First-principles data

- (101)-oriented α-cristobalite SiO₂ with 4.9 single surface silanol groups per square nanometer, etch step (*CH2)(*O)2SiF + HF(g) → (*CH2)(*O)SiF2 + *OH (HF breaking the Si-O back bond; CH2 in place of one of the site's O neighbours), supercell cross-section 1.63 nm²: r2SCAN+rVV10 (remark: this method missed its lab check on barriers) E_act (adsorbed reactants → TS) 1.64 eV, transition-state energy minus the sum of the isolated reactant energies 0.91 eV, reverse barrier 0.82 eV
- H-covered Si(001)-2×1 with unrebonded SB steps, reaction Si3H8(g) + H* → SiH3* + Si2H6(g) (exchange with a surface group; the molecule's Si atom gives one of its own H atoms to the leaving group, and takes the surface's) at a surface Si atom at a step's edge, 4.73 nm² cell: ωB97M-V//r2SCAN+rVV10 (remark: not checked against measurements) barrier height referenced to the adsorbed state 1.67 eV, ΔE‡ measured from the infinitely separated reactants 1.18 eV, Ea,rev (from adsorbed products) 1.67 eV, Ea,overall incl. desorption (largest energy increase from any state to a later one) 1.74 eV